{"compound": "the reaction Ru(EtCp)(dmpd)* + O* → Ru(EtCp)* + CH3C(CH2)CHC(CH3)CH2O* on Ru(0001) precovered with 7.5 O per nm²", "system": "1.59 nm² cell, dmpd: 2,4-dimethylpentadienyl", "method": "optB88-vdW//rev-vdW-DF2", "remark": "the same calculation in rev-vdW-DF2 missed its lab check on clean surfaces' barriers; the barrier may be too low, as DFT didn't follow the whole path; the path may rise further; only an estimate, as no saddle converged", "reaction barrier referenced to the separately adsorbed reactants [eV]": 3.12}
{"compound": "S/Cu(100)", "system": "S coverage 1.7 atoms/nm², lowest-energy site", "method": "RPBE on rescaled rev-vdW-DF2 geometries", "remark": "the same calculation in rev-vdW-DF2 missed its lab check on pure metals", "ΔE_ads for H2S(g) + * → S* + H2(g) (negative if exothermic) [eV]": -1.36}
{"compound": "HI adsorbed on (111)-oriented, Al/Sc-terminated Al3Sc after prior adsorption of 6.0 I atoms per nm²", "system": "1.16 nm² surface supercell", "method": "RPBE//rev-vdW-DF2", "remark": "the same calculation in rev-vdW-DF2 missed its lab check on clean surfaces", "energy of adsorption (negative = exothermic) [eV]": 0.04}
{"compound": "α-Al2O3", "space_group": "R-3c", "system": "W replacing Al (W_Al), spin state with total moment 3 μB for defect charge 0 and 2 μB for defect charge -1", "method": "HSE06", "remark": "a lower electronic state was found; a lower state was found; such barriers missed their lab check, and real ones can be far lower", "height of the crossing point above the initial-state minimum in the configuration coordinate diagram, electron capture at q = 0 [eV]": 0.01, "electron capture barrier from Marcus theory (initial charge state 0) [eV]": 0.02}
{"compound": "cubic Ta", "space_group": "Im-3m", "system": "nitrogen interstitial at a screw dislocation with Burgers vector b = 1/2⟨111⟩, b = 1/2⟨111⟩, line direction ⟨111⟩, defect spacing of 8.5 Å along the line", "method": "PBEsol", "remark": "the same calculation in r2SCAN missed its lab check", "segregation energy to the dislocation, sign chosen so that positive means attraction [eV]": 0.35}
{"compound": "surface step Ir(acac)3* → Ir(CH3C(O)CC(CH3)O)(acac)2* + H* on a slab of Ir(211) carrying 2.2 preadsorbed Si atoms per nm²", "system": "1.82 nm² cell, acac: acetylacetonate", "method": "harmonic transition-state theory on RPBE//rev-vdW-DF2", "remark": "the barrier may be far too high, as the path may not begin at the reactant's lowest pose; may be too fast, as any rise to the separated fragments isn't counted; the reactant is unbound in this method, so this means little", "log10 of the rate constant of the forward reaction in s⁻¹ at 200 °C": 3.2, "log10 of the rate constant of the forward reaction in s⁻¹ at 300 °C": 5.0, "log10 of the rate constant of the forward reaction in s⁻¹ at 400 °C": 6.2}
{"compound": "SiO2 on (001) silicon (model 2)", "system": "Si dangling bond (backed by three Si, a model of the Pb1 centre) with added H near the interface, 1.1 Å on the silicon side of interface no. 2", "method": "HISS", "remark": "one site in one model; shallow levels aren't counted; a lower structure may be missing", "charge state stable for all Fermi levels in the Si band gap [e]": 0.00}
{"compound": "β-Ga2O3", "system": "K replacing Ga (K_Ga), charge +2, spin 2, on the Ga site with 4 O at a mean 1.84 Å, about C1 symmetry, nucleus: O with 3 Ga at 2.00 to 2.04 Å and 1 K at 2.26 Å, 3.79 Å from the atom with the most spin", "method": "DD-PBE0 on HSE06 geometries", "remark": "a lower, rearranged state exists; the ground state is unsure", "¹⁷O isotropic hyperfine coupling constant [MHz]": -11.1, "¹⁷O anisotropic HFCC A_aniso (A∥ = A_iso + 2A_aniso) [MHz]": -31.1, "CQ(¹⁷O) [MHz]": -13.0, "Voronoi spin population of the atom [electrons]": 0.794}